Q: What does r2SCAN+rVV10 give for a 2D form of ordered Hf₀.₅Zr₀.₅S₁.₅Se₀.₅ in C2/m (5 layers)?
A: The ionisation energy is 6.38 eV.

Task: estimate the HSE06 result for the (0 0 1) face of HfTe₂Cl₂ in C2/m (12.9 Å film).
Answer: ionisation energy 5.50 eV